Within DFT (r2SCAN), Zn3Ba3N4 (space group Pmmn, orthorhombic) is found to have a largest local moment of 0.28 μB, a net magnetization of 0.00 T and a magnitude of the spin polarisation P at the Fermi energy of 0.00 %.

Within DFT (r2SCAN), Ba2YTaO6 (space group I4/m) is found to have a total magnetic moment per atom of 0.00 Bohr magnetons per atom.